{"formula": "Ti₂CoCu intermetallic", "sg": "No. 123", "xc": "r²SCAN", "worst-axis resistivity scaling figure of merit ρ_0 × λ [×10⁻¹⁶ Ω m²]": 15.0, "transport spin polarization P_t [%]": -54}
{"formula": "Ca₂Sn₃Bi₃ intermetallic", "sg": "No. 189", "xc": "r²SCAN+rVV10", "worst-axis resistivity scaling figure of merit ρ_0 × λ [×10⁻¹⁶ Ω m²]": 40.0}
{"formula": "HfTiRh intermetallic", "sg": "No. 107", "xc": "r²SCAN", "worst-axis resistivity scaling figure of merit ρ_0 × λ [×10⁻¹⁶ Ω m²]": 19.2}
{"formula": "Ca₃Pd₄Sb₂ (calcium palladium antimonide)", "sg": "No. 12", "xc": "r²SCAN", "worst-axis resistivity scaling figure of merit ρ_0 × λ [×10⁻¹⁶ Ω m²]": 481}